Computed values

Within r²SCAN, ordered CuIn0.5Ga0.5S2 [I-42m, no. 121] is found to have a lattice parameter a of 5.426 Å, a cell parameter along the c axis of 10.78 Å, a density of 4.603 g/cm^3 and an average nearest-neighbor distance of 2.324 Å. RuLaSi2 [Cmcm, no. 63] was studied in PBEsol, where its DOS near EF (about ±0.2 eV) equals 0.474 states/eV per atom, its shear modulus (VRH average) equals 72.19 GPa, its VRH Young's modulus equals 181.3 GPa, its Poisson's ratio (Voigt–Reuss–Hill average) equals 0.256, its polycrystalline longitudinal sound velocity equals 5.778 km/s and its speed of sound (shear waves, polycrystal) equals 3.312 km/s. When HgTe (F-43m) at ambient pressure is measured, the density is 8.17 g/cm³. NaCl-type mercuric telluride (3 GPa) was studied in r²SCAN, where its lattice parameter a equals 5.997 Å, its density equals 10.11 g/cm^3, its average nearest-neighbor distance equals 2.999 Å, its d_min(Hg–first shell) equals 2.999 Å, its maximum first-shell Hg–neighbour separation r_max equals 2.999 Å and its ΔV/V0 equals -4.841 %. C3H9IPb [P21/m] was studied in HSE12, where its theoretical smallest valence-to-conduction band gap at the same k-point equals 4.314 eV. Within PBEsol, Ni17La2 [R-3m, no. 166] (at the lattice parameters of La2Fe17) is found to have an average nearest-neighbor distance of 2.445 Å and a mean first-shell distance at the Ni site of 2.502 Å. Within r²SCAN, ordered Mg0.2Zn0.8S0.2Se0.8 [R3m, no. 160] (biaxially strained by -1.5% in the (10-10) plane) is found to have a cell parameter along the c axis of 48.46 Å, a density of 4.714 g/cm^3, an average nearest-neighbor distance of 2.411 Å, a d_min(Se–first shell) of 2.430 Å, a maximum first-shell Se–neighbour separation r_max of 2.544 Å and a strain perpendicular to the (10-10) plane of 1.285 %. Within r²SCAN, Co4FeMn5 [P4/mmm, no. 123] (remark: doubtful; without LO-TO splitting) is found to have a maximum zone-center phonon frequency (no LO-TO splitting) of 316 1/cm. Rb2AgTlF6 [C2/m] (-1% uniaxial strain along [100]) was studied in PBEsol (remark: doubtful), where its directionally averaged hole effective mass (harmonic mean) equals 1.762 m₀. Ni5Co6Ir [Cmmm, no. 65] (under uniaxial strain of +1.5% in the [001] direction) was studied in HSE06, where its theoretical energy band gap equals 0.0 eV. Within r²SCAN, strontium gallate [Pnma, no. 62] (at the lattice parameters of CaGa2O4) is found to have an average nearest-neighbor distance of 2.034 Å and an average nearest-neighbor distance at the 8-coordinate Sr site of 2.475 Å. Within HSE06+D3, nitrogen [C2/m, no. 12] (1 GPa) is found to have a volume per atom of 18 A^3/atom. TlPbBr3 [I4/mcm] was studied in PET-OMAD-S (machine-learned potential), where its relative energy E_rel (reference: Pnma structure) equals 59.39 meV/atom. α-beryllium bromide was studied in LDA, where its electron band mass equals 0.29 m₀. zinc-blende magnesium selenide [F-43m, no. 216] ([001]–[110] shear strain: +1.12%) was studied in r²SCAN, where its directionally averaged hole effective mass (harmonic mean) equals 0.571 m₀, its strain energy per atom equals 0.269 meV/atom and its shear stress equals 0.292 GPa. Within PET-OMAD-S (machine-learned potential), AuScSrSe3 [P21/m, no. 11] (remark: without LO-TO splitting) is found to have a maximum zone-center phonon frequency (no LO-TO splitting) of 254 1/cm. Within r²SCAN, CdLi4N2 [C2/m, no. 12] ((0001) biaxial strain, ε∥ = +2.4%, ε⊥ = 0) is found to have a theoretical smallest valence-to-conduction band gap at the same k-point of 1.748 eV. Within revPBE0, bismuth oxyselenide [I4/mmm, no. 139] (ε = -2.4% along [100], all other strain components zero) is found to have a theoretical energy band gap of 1.9 eV. Co2PuSi2 [Fmmm, no. 69] (under uniaxial strain of +2.25% in the [100] direction) was studied in WC, where its total magnetic moment per atom equals 0.0 μB/atom. Within evGW@r²SCAN, ordered Rb0.25K0.75I [Cmmm, no. 65] is found to have a theoretical smallest valence-to-conduction band gap at the same k-point of 6.981 eV. VMoCo8 [P4/m] was studied in PBEsol, where its K0 equals 233 GPa. Ti2Nb2FeAl7 [Imm2] was studied in PBEsol, where its DOS near EF (about ±0.4 eV) equals 0.620 states/eV per atom. Within r²SCAN, PtTeO [P4/mmm, no. 123] is found to have a DOS near EF (about ±0.4 eV) of 0.479 states/eV per atom, a shear modulus (VRH average) of 46.07 GPa, a VRH Young's modulus of 124.6 GPa, a Poisson's ratio (Voigt–Reuss–Hill average) of 0.352, a polycrystalline longitudinal sound velocity of 4.327 km/s and a speed of sound (shear waves, polycrystal) of 2.066 km/s. AlCu3Nb [Cmcm, no. 63] (ε = +1.5% along [001], all other strain components zero) was studied in HSE12, where its theoretical energy band gap equals 0.0 eV. Within r²SCAN, Ti2Ir2In [P4/mbm] is found to have a volume per atom of 17 A^3/atom.